{"compound": "NiSi", "space_group": "No. 62", "system": "isolated 0.77 nm thick (100) slab, 12 atomic layers thick, terminated on each side by Si 0.87 Å above the next Ni plane before relaxation, ordered top-side F adsorption at 5.4×10¹⁴ atoms/cm², [010] transport at 300 K, resolved by projection onto atom-centered spheres", "method": "DFT-r2SCAN", "G_layer/G_total (ballistic, layer 6 from the top, Ni) [%]": 11.1, "G_layer/G_total (ballistic, layer 7 from the top, Ni) [%]": 10.6, "G_layer/G_total (ballistic, layer 8 from the top, Si) [%]": 2.7, "G_layer/G_total (ballistic, layer 9 from the top, Si) [%]": 3.3, "G_layer/G_total (ballistic, layer 10 from the top, Ni) [%]": 13.1, "G_layer/G_total (ballistic, layer 11 from the top, Ni) [%]": 19.4}
{"compound": "AlNi", "space_group": "No. 221", "system": "isolated 1.07 nm thick (111) slab, 13 atomic layers, Al-terminated on both sides, T = 300 K, transport along [10-1], projected onto atomic spheres", "method": "DFT-r2SCAN", "G_layer/G_total (ballistic, layer 7 from the top, Al) [%]": 1.4}